NbRh [No. 51]
functional: optB88-vdW
density of electronic states g(E) within roughly 0.4 eV on either side of the Fermi level: 0.913 states/eV per atom

K3Ca2F7 [No. 139]
functional: r2SCAN meta-GGA
electron effective mass m*: 0.58 m0

Ni5CuP [No. 123]
functional: r2SCAN meta-GGA
density of electronic states g(E) within roughly 0.2 eV on either side of the Fermi level: 1.029 states/eV per atom

Al4SiO8 [No. 12], (001) biaxial strain, ε = -2.4%
functional: HSE06 hybrid DFT
length of lattice vector a: 11.49 Å
b: 2.782 Å
unit-cell parameter c: 9.070 Å
crystal density: 3.677 g/cm^3
average distance from each atom to its closest neighbor: 1.754 Å
minimum distance from Si to its nearest neighbors: 1.730 Å
experiment: unstrained Al4SiO8 (2:1 mullite, Pbam): density = 3.125 g/cm³ (298 K, X-ray diffraction)

Nb2Pd2GeSi [No. 26]
functional: DFT (PBEsol)
density of electronic states g(E) within roughly 0.4 eV on either side of the Fermi level: 0.580 states/eV per atom
shear modulus (VRH average): 80.66 GPa
E_Hill: 213.9 GPa
Poisson's ratio (Voigt–Reuss–Hill average): 0.326
longitudinal sound velocity vl (polycrystalline): 5.859 km s⁻¹
transverse acoustic velocity vT in polycrystalline form: 2.977 km s⁻¹

Au2SnBi [P-6m2]
functional: PET-OMat-S (machine-learned potential)
Debye temperature derived from elastic moduli: 109.2 K

MnCo3 [No. 194]
functional: optB88-vdW
remark: doubtful: it includes the strain energy of another functional's geometry
formation energy: 0.14 eV atom⁻¹

Rb2MgHgF6 [No. 225]
functional: DFT-LDA
Poisson's ratio (Voigt–Reuss–Hill average): 0.345
longitudinal sound velocity vl (polycrystalline): 4.472 km s⁻¹
transverse acoustic velocity vT in polycrystalline form: 2.175 km s⁻¹
Debye temperature derived from elastic moduli: 295.7 K

Ta3TiC2Pb2 [P3m1]
functional: rev-vdW-DF2
remark: doubtful: it includes the strain energy of another functional's geometry
formation energy: -0.30 eV atom⁻¹

kyanite (Al2SiO5), (100) biaxial strain, ε = -1.2%
functional: r2SCAN meta-GGA
calculated smallest valence-to-conduction band gap at the same k-point: 6.937 eV
experiment: unstrained Al2SiO5 (kyanite, P-1): band gap = 9.4 eV (300 K, normal-incidence specular reflectance)

Ni4CuAl3 [No. 47]
functional: r2SCAN meta-GGA
formation energy: -0.51 eV atom⁻¹

Sc2Cu2Ga [No. 127], +2.4% [110] uniaxial strain
functional: PET-OMat-S (machine-learned potential)
volume per atom: 17.2 Å³/atom

rhenium ditelluride [No. 194]
functional: DFT-LDA
remark: doubtful: it includes the strain energy of another functional's geometry
formation energy: 0.20 eV atom⁻¹

CaZrSeO6 [No. 149], (11-20) biaxial strain, ε = +1.6%
functional: DFT (PBEsol)
volume per atom: 13.1 Å³/atom

Ba2SrBr6 [No. 189]
functional: r2SCAN meta-GGA
electron effective mass m*: 0.54 m0

RuCo2IrRh2Al6 [Pmm2], Pmm2 order with 17% unlike pairs
functional: HSE06 hybrid DFT
density of electronic states g(E) within roughly 0.4 eV on either side of the Fermi level: 0.179 states/eV per atom
spin polarization ratio near the Fermi energy: -1.38 %
largest on-site spin moment: 1.191 μ_B